First-principles data

We ran r2SCAN meta-GGA on ZrTi$_{5}$Fe$_{6}$ [#65] and found that its colour CIELAB (L*) is 81, its colour CIELAB (a*) is 1, its colour CIELAB (b*) is -1 and its colour CIELAB (C*) is 1. When CaRhIrAl2 [P4/nmm] is calculated with r2SCAN meta-GGA, the colour CIELAB (L*) is 81, the colour CIELAB (a*) is 0.00, the colour CIELAB (b*) is 2 and the colour CIELAB (C*) is 2. We ran r2SCAN meta-GGA on Ni$_{21}$SnB$_{20}$ [#221] and found that its colour CIELAB (L*) is 74, its colour CIELAB (a*) is 5, its colour CIELAB (b*) is 4 and its colour CIELAB (C*) is 6. We ran r2SCAN meta-GGA on PtAg$_{2}$Ga$_{8}$ [#12] and found that its colour CIELAB (L*) is 88, its colour CIELAB (a*) is -1, its colour CIELAB (b*) is 0.00 and its colour CIELAB (C*) is 1. We ran r2SCAN meta-GGA on AlTi$_{4}$N$_{2}$S [#187] and found that its colour CIELAB (L*) is 78, its colour CIELAB (a*) is -3, its colour CIELAB (b*) is 4 and its colour CIELAB (C*) is 5. When SrCu$_{2}$Ga [#194] is calculated with r2SCAN meta-GGA, the colour CIELAB (L*) is 80, the colour CIELAB (a*) is 1, the colour CIELAB (b*) is 2 and the colour CIELAB (C*) is 2. We ran r2SCAN meta-GGA on La$_{5}$Cu$_{2}$Ag$_{5}$ [#12] and found that its colour CIELAB (L*) is 80, its colour CIELAB (a*) is 4, its colour CIELAB (b*) is 13 and its colour CIELAB (C*) is 14. When NdPt$_{2}$Ge$_{2}$ [#139] is calculated with r2SCAN meta-GGA, the colour CIELAB (L*) is 73, the colour CIELAB (a*) is 1, the colour CIELAB (b*) is 6 and the colour CIELAB (C*) is 6. We ran r2SCAN meta-GGA on KCuTiSeS$_{2}$ [#11] and found that its colour CIELAB (L*) is 63, its colour CIELAB (a*) is -6, its colour CIELAB (b*) is 14 and its colour CIELAB (C*) is 15. When MgHfCo4 [F-43m] is calculated with r2SCAN meta-GGA, the colour CIELAB (L*) is 80, the colour CIELAB (a*) is 4, the colour CIELAB (b*) is 4 and the colour CIELAB (C*) is 5. When MgAg8Sn2 [Immm] is calculated with r2SCAN meta-GGA, the colour CIELAB (L*) is 91, the colour CIELAB (a*) is -1, the colour CIELAB (b*) is 9 and the colour CIELAB (C*) is 9. We ran r2SCAN meta-GGA on MgZr$_{4}$Rh [#123] and found that its colour CIELAB (L*) is 82, its colour CIELAB (a*) is -2, its colour CIELAB (b*) is 4 and its colour CIELAB (C*) is 5. When Y$_{4}$SbTe$_{3}$ [#221] is calculated with r2SCAN+rVV10, the colour CIELAB (L*) is 52, the colour CIELAB (a*) is -1, the colour CIELAB (b*) is -8 and the colour CIELAB (C*) is 8. When Sc$_{2}$Rh$_{3}$Si [#166] is calculated with r2SCAN meta-GGA, the colour CIELAB (L*) is 82, the colour CIELAB (a*) is -2, the colour CIELAB (b*) is 3 and the colour CIELAB (C*) is 4. When Th6PdSb2 [P-62m] is calculated with r2SCAN+rVV10, the colour CIELAB (L*) is 86, the colour CIELAB (a*) is -1, the colour CIELAB (b*) is 9 and the colour CIELAB (C*) is 9. We ran r2SCAN meta-GGA on SrPt$_{2}$Au$_{4}$ [#139] and found that its colour CIELAB (L*) is 77, its colour CIELAB (a*) is 5, its colour CIELAB (b*) is 5 and its colour CIELAB (C*) is 7. We ran r2SCAN meta-GGA on Ni$_{2}$PdGa$_{3}$ [#123] and found that its colour CIELAB (L*) is 72, its colour CIELAB (a*) is -5, its colour CIELAB (b*) is 0.00 and its colour CIELAB (C*) is 5. We ran r2SCAN meta-GGA on La$_{2}$TaPt$_{4}$Ge$_{3}$ [#115] and found that its colour CIELAB (L*) is 73, its colour CIELAB (a*) is 3, its colour CIELAB (b*) is -3 and its colour CIELAB (C*) is 4. We ran r2SCAN meta-GGA on MgRh$_{3}$B [#38] and found that its colour CIELAB (L*) is 80, its colour CIELAB (a*) is -1, its colour CIELAB (b*) is 2 and its colour CIELAB (C*) is 2. We ran r2SCAN meta-GGA on Tb$_{4}$ZrAl$_{15}$ [#166] and found that its colour CIELAB (L*) is 80, its colour CIELAB (a*) is -1, its colour CIELAB (b*) is -1 and its colour CIELAB (C*) is 1. We ran r2SCAN meta-GGA on Sc$_{2}$Hf$_{6}$Zr [#12] and found that its colour CIELAB (L*) is 78, its colour CIELAB (a*) is 0.00, its colour CIELAB (b*) is 3 and its colour CIELAB (C*) is 3. When Fe$_{7}$Ir [#229] is calculated with r2SCAN meta-GGA, the colour CIELAB (L*) is 79, the colour CIELAB (a*) is 0.00, the colour CIELAB (b*) is 2 and the colour CIELAB (C*) is 2. We ran r2SCAN meta-GGA on MoNi$_{3}$ [#59] and found that its colour CIELAB (L*) is 85, its colour CIELAB (a*) is 1, its colour CIELAB (b*) is -3 and its colour CIELAB (C*) is 3. When hcp Ho is calculated with r2SCAN meta-GGA, the colour CIELAB (L*) is 78, the colour CIELAB (a*) is -1, the colour CIELAB (b*) is -1 and the colour CIELAB (C*) is 1. When Mo$_{5}$Mn [#65] is calculated with r2SCAN meta-GGA, the colour CIELAB (L*) is 82, the colour CIELAB (a*) is 1, the colour CIELAB (b*) is 4 and the colour CIELAB (C*) is 5. We ran r2SCAN meta-GGA on HfPt$_{12}$Sn$_{3}$ [#123] and found that its colour CIELAB (L*) is 83, its colour CIELAB (a*) is -3, its colour CIELAB (b*) is 3 and its colour CIELAB (C*) is 4. When Ca$_{3}$Mg$_{4}$Pt$_{4}$ [#71] is calculated with r2SCAN meta-GGA, the colour CIELAB (L*) is 80, the colour CIELAB (a*) is 0.00, the colour CIELAB (b*) is 8 and the colour CIELAB (C*) is 8. We ran r2SCAN meta-GGA on HfPt$_{5}$Zn$_{4}$ [#123] and found that its colour CIELAB (L*) is 80, its colour CIELAB (a*) is 4, its colour CIELAB (b*) is 10 and its colour CIELAB (C*) is 11. We ran r2SCAN meta-GGA on SrAu$_{4}$Zn [#12] and found that its colour CIELAB (L*) is 87, its colour CIELAB (a*) is -3, its colour CIELAB (b*) is 9 and its colour CIELAB (C*) is 10. We ran r2SCAN meta-GGA on Ba$_{3}$Au$_{2}$Si$_{4}$ [#12] and found that its colour CIELAB (L*) is 66, its colour CIELAB (a*) is 7, its colour CIELAB (b*) is -1 and its colour CIELAB (C*) is 7. When Ti$_{2}$FeRu [#225] is calculated with r2SCAN meta-GGA, the colour CIELAB (L*) is 82, the colour CIELAB (a*) is 0.00, the colour CIELAB (b*) is -2 and the colour CIELAB (C*) is 2. When Pt$_{7}$ZnGe$_{2}$ [#139] is calculated with r2SCAN meta-GGA, the colour CIELAB (L*) is 83, the colour CIELAB (a*) is -1, the colour CIELAB (b*) is 2 and the colour CIELAB (C*) is 2.